DFT results

| Compound | Symmetry | Theory | Result |
|---|---|---|---|
| CuLiO₄V | Imma | r2SCAN | rms displacement of Li along the a axis at 298 K 0.111 Å; rms displacement of Li along the b axis at 298 K 0.119 Å; rms displacement of Li along c at 298 K 0.148 Å; rms displacement of Cu along the a axis at 298 K 0.066 Å; rms displacement of Cu along the b axis at 298 K 0.066 Å; rms displacement of Cu along c at 298 K 0.104 Å |
| MgO₂V | R3̄m | r2SCAN+U | one-dimensional rms displacement of Mg atoms at 0 K 0.047 Å; one-dimensional rms displacement of V atoms at 0 K 0.037 Å; one-dimensional rms displacement of O atoms at 0 K 0.051 Å |
| NiGe(BO3)2 | R-3 | r2SCAN+U | average on-site force constant of Ni 183 N/m; average on-site force constant of Ge 431 N/m; average on-site force constant of B 629 N/m; average on-site force constant of O 378 N/m |
| CaF₆Ru | R3̄ | r2SCAN and HSE06 | electronic contribution to the dielectric constant 2.28; ε_ion 2.86; refractive index n 1.51; birefringence magnitude 0.020; sub-gap reflectivity R 0.041; electronic polarizability 8.54 Å³ per formula unit |